HSE06 run on monoclinic hafnium(IV) oxide [P2₁/c], pair made of Ta incorporated on the Hf sublattice and C incorporated on the O sublattice (Ta_Hf–C_O), charge +2, spin 1/2, on the O site with 3 Hf at a mean 2.08 Å, about C1 symmetry, nucleus: Ta with 6 O at 1.98 to 2.19 Å and 1 C at 2.05 Å, part of the defect, 2.05 Å from the atom with the most spin (remark: transition-metal guests' couplings missed their lab check; the orbital term is left out, and may be large; the isotropic part lacks core polarization; in a test radical the isotropic part was over 25% off the all-electron value) finished: tantalum-181 axial hyperfine constant (A∥ − a)/2 = -7.10 MHz